Computed values

Q: What does r2SCAN+rVV10 give for orthorhombic Ba3Ga4 (Immm)?
A: The density is 5.12 g/cm³, the energy above competing phases is 32 meV/atom, the cohesive energy is 3.19 eV/atom and the states at Fermi level is 0.83 per eV per atom.

Q: What does r2SCAN give for hexagonal Au2BiLa (P6_3/mmc)?
A: The ratio of the second-greatest to the greatest of the three principal plasma energies is 0.81, the share of sunlight that a flat surface absorbs is 44 %, the transmittance of daylight through a film 10 nm thick is 30 %, the plasmonic quality −ε1/ε2 at 633 nm is 0.21, the reflectance at 633 nm is 55 % and the contrast of the reflectance between polarisations at 633 nm is 20 points.

Q: What does r2SCAN give for tetragonal Al5ScTi2 (I4/mmm)?
A: The bulk modulus is 104 GPa.

Task: estimate the Boltzmann equation in r2SCAN+U, with Mn's mass set to 183.8 result for MnWO4 (P2/c) (temperature: 300, mass of: Mn, mass: 183.8) (remark: without scattering by spins).
Answer: mean lattice thermal conductivity at 300 K by the Boltzmann equation in r2SCAN+U, with one element's mass changed 5.28 W/(m K), lattice thermal conductivity in its best direction at 300 K by the Boltzmann equation in r2SCAN+U, with one element's mass changed 7.67 W/(m K), lattice thermal conductivity in its worst direction at 300 K by the Boltzmann equation in r2SCAN+U, with one element's mass changed 3.20 W/(m K), ratio of the best direction's lattice thermal conductivity to the worst's at 300 K by the Boltzmann equation in r2SCAN+U, with one element's mass changed 2.40, mean lattice thermal conductivity with one isotope of each element at 300 K by the Boltzmann equation in r2SCAN+U, with one element's mass changed 5.29 W/(m K) and lattice thermal conductivity along a at 300 K by the Boltzmann equation in r2SCAN+U, with one element's mass changed 5.04 W/(m K)

Task: estimate the r2SCAN result for isokite (CaFMgO4P).
Answer: formation energy -3.23 eV per atom

Q: What does r2SCAN give for rhombohedral Co2CuNi4 (R-3m) (remark: the magnetic order is undecided)?
A: The net magnetic moment is 0.93 μB per atom.

Task: estimate the r2SCAN+rVV10 result for the tetragonal double perovskite GaO6SbSr2 (103) surface (remark: may be polar).
Answer: surface energy 1.62 J/m²

Task: estimate the r2SCAN result for the orthorhombic PdSbZr (101) surface (Pnma).
Answer: surface energy 1.20 J/m²

Q: What does r2SCAN+rVV10 give for monoclinic lanthanum oxysulfate (C2/c)?
A: The density is 5.51 g/cm³, the energy above competing phases is -134 meV/atom and the cohesive energy is 6.20 eV/atom.
In experiments on it, the density is 5.58 g/cm³ (X-ray density).

Q: What does an optimally tuned hybrid (PBE-based, with a spin-orbit correction) give for monoclinic KO8P2Ta (P2_1/c)?
A: The theoretical excess of the least direct gap over the band gap, by the optimally tuned hybrid is 0.04 eV.

Q: What does r2SCAN give for tetragonal Co2Ge2Th (I4/mmm)?
A: The bulk modulus is 143 GPa.

Q: What does Boltzmann equation in r2SCAN, with Ca's mass set to 87.6 give for carlfriesite (CaO8Te3) (temperature: 300, mass of: Ca, mass: 87.6)?
A: The mean lattice thermal conductivity at 300 K by the Boltzmann equation in r2SCAN, with one element's mass changed is 3.93 W/(m K), the lattice thermal conductivity in its best direction at 300 K by the Boltzmann equation in r2SCAN, with one element's mass changed is 5.50 W/(m K), the lattice thermal conductivity in its worst direction at 300 K by the Boltzmann equation in r2SCAN, with one element's mass changed is 2.71 W/(m K), the ratio of the best direction's lattice thermal conductivity to the worst's at 300 K by the Boltzmann equation in r2SCAN, with one element's mass changed is 2.03, the mean lattice thermal conductivity with one isotope of each element at 300 K by the Boltzmann equation in r2SCAN, with one element's mass changed is 3.97 W/(m K) and the mean width of the phonons, as a share of their frequency, at 300 K by the Boltzmann equation in r2SCAN, with one element's mass changed is 1.69 %.

Q: What does r2SCAN+rVV10 give for rhombohedral Ge3SbTe5Tl (R3m)?
A: The net magnetic moment is 0.00 μB per atom.

Task: estimate the r2SCAN for the defects, against the other code's G0W0 band edges result for hexagonal scandium oxysulfide (P6_3/mmc).
Answer: p-type doping limit above G0W0's valence-band top 0.56 eV and n-type doping limit below G0W0's conduction-band bottom -0.36 eV

Task: estimate the r2SCANh result for Sc2SnTe4 (C2/m).
Answer: theoretical band gap 0.51 eV

Task: estimate the PBEsol result for orthorhombic Ca2MgPd2 (Immm) (wavelength: 633, thickness: 10).
Answer: mean absorption of a small sphere in water from 400 to 700 nm 31.9 μm² per μm³, mean absorption of a small sphere in water from 700 to 1350 nm 6.7 μm² per μm³ and mean ε2 of the transitions between bands from 800 to 2500 nm 26.2

Q: What does strained cells' levels (r2SCAN, without spin-orbit coupling) give for tetragonal AlCu2GaTe4 (I-4) (temperature: 900, bands: hse06, carriers: electrons, doping: 19)?
A: The electrons' deformation potential is 4.1 eV.

Task: estimate the HSE06 result for orthorhombic CsCuS4Sm2 (Cmcm) (remark: 4f levels left out).
Answer: theoretical least direct gap 1.89 eV

Task: estimate the r2SCAN result for orthorhombic CN4Sr4 (Pnma).
Answer: density 4.12 g/cm³, energy above competing phases -9 meV/atom and cohesive energy 4.61 eV/atom

Task: estimate the phonons alone in PBEsol, at 300 K result for tetragonal NbTcZr (P4/nmm).
Answer: mean free path of electrons at 300 K 6.4 nm

Task: estimate the r2SCAN result for the (114) surface of Ba3Ag4Au4 (Immm).
Answer: work function 3.00 eV

Task: estimate the HSE06 result for SrTh2Te5 (I4/mcm).
Answer: theoretical least direct gap 0.43 eV

Q: What does HSE06 give for rhombohedral N2Nb3 (R-3c)?
A: The density is 8.35 g/cm³ and the energy above competing phases is 35 meV/atom.

Task: estimate the r2SCAN+U result for double perovskite strontium copper tungstate.
Answer: bulk modulus 143 GPa

Task: estimate the Boltzmann equation in the hybrid HSE06 result for SrMn2P2 (I4/mmm) (temperature: 300) (remark: without scattering by spins).
Answer: mean lattice thermal conductivity at 300 K by the Boltzmann equation in HSE06 3.49 W/(m K), lattice thermal conductivity in its worst direction at 300 K by the Boltzmann equation in HSE06 1.99 W/(m K) and ratio of the best direction's lattice thermal conductivity to the worst's at 300 K by the Boltzmann equation in HSE06 2.13

Q: What does r2SCAN+rVV10 give for the orthorhombic Cu2S2SeSi (100) surface (Imm2)?
A: The ionization potential is 5.41 eV.

Task: estimate the r2SCAN result for monoclinic B2Mg3Rh4 (P2/m).
Answer: net magnetic moment 0.00 μB per atom

Q: What does r2SCANh give for In2AlN3 (Cmc21)?
A: The formation energy is -0.61 eV per atom.

Task: estimate the HSE06 result for orthorhombic AgInMg2Se4 (Pmn2_1) (temperature: 300).
Answer: lattice thermal conductivity in its best direction at 300 K by the Boltzmann equation in HSE06 2.68 W/(m K), mean lattice thermal conductivity with one isotope of each element at 300 K by the Boltzmann equation in HSE06 2.42 W/(m K), share of the heat-carrying phonons' scattering that is by four-phonon collisions at 300 K by the Boltzmann equation in HSE06 22.0 %, free path beyond which half of the heat is carried at 300 K by the Boltzmann equation in HSE06 110.6 nm, lattice thermal conductivity along a at 300 K by the Boltzmann equation in HSE06 2.42 W/(m K) and lattice thermal conductivity along b at 300 K by the Boltzmann equation in HSE06 2.09 W/(m K)

Q: What does r2SCAN give for Zr4FePt (I422)?
A: The formation energy is -0.41 eV per atom.

Q: What does phonons at Γ and the response to a field (r2SCAN) give for Hf3GeO8 (I-42m)?
A: The static permittivity, as AMSET was given it is 22.2 and the polar phonon's effective energy is 65 meV.

Task: estimate the r2SCAN+U result for monoclinic CuO7Se2V (P2_1/c).
Answer: bulk modulus 31 GPa